r2SCAN meta-GGA gives N on O's site with added H near the interface of amorphous Al2O3 on bixbyite In2O3(001) (2.5 Å into the bixbyite In2O3 from interface 1) (remark: one site in one model; shallow levels aren't counted; the passivant doesn't stay bonded at the defect; its depth differs with its charge) a stable charge with the Fermi level at the VBM of bixbyite In2O3 of 4 e and a stable charge with the Fermi level at the CBM of bixbyite In2O3 of 0.00 e.